{"compound": "CaZn3SeTe3", "space_group": "R3m", "method": "MACE-MPA-0 (machine-learned potential)", "atomic volume [Å^3/atom]": 31}
{"compound": "ordered Ga0.75Al0.25P0.25As0.75", "space_group": "R3m", "system": "under biaxial strain of +1.2% in the (11-20) plane", "method": "PET-OMAD-S (machine-learned potential)", "atomic volume [Å^3/atom]": 22}
{"compound": "La3In2Si", "space_group": "P-3m1", "method": "r²SCAN", "atomic volume [Å^3/atom]": 29}
{"compound": "K2AgIrCl6", "space_group": "P-3m1", "method": "DFT-LDA", "atomic volume [Å^3/atom]": 25}